Simulation summary

crystal; symmetry; case; theory; result
rhombohedral zirconium diselenide (ZrSe2); #166; with the lattice vectors of SnSe2; LDA; "elastic stiffness coefficient c33 42.96 GPa; elastic stiffness coefficient c44 6.48 GPa; ν_H 0.277"
Cr2OSBr2; Pmmn; at 1.5 GPa; LDA; magnetization M 1.00 μ_B/atom
orthorhombic Ni5Ge; #67; collinear AFM, moments changing sign from one (110) plane to the next; r2SCAN; cell volume per atom 10.9 A^3/atom
trigonal GaAl2P3; #156; uniaxial ε_[0001] = +1.6%, ε_⊥ = 0; HSE06; calculated energy band gap 2.27 eV
cubic CaGeTe2; #227; -; HSE06; "calculated smallest direct gap 2.325 eV; median optical transition energy 3.765 eV"
orthorhombic Ti6MoCu; #47; -; SG4; density of states N(E) averaged over approximately E_F ± 0.4 eV 1.369 states/eV per atom
hexagonal tungsten trioxide (WO3); #191; -; MACE-MPA-0 (machine-learned potential); wavenumber of the lowest-lying optical phonon at the Brillouin zone centre (negative if imaginary) -124.5 cm-1
InSeI; P3m1; on the lattice of InSeBr; TASK; reciprocal of the direction-averaged inverse hole effective mass 0.696 m_e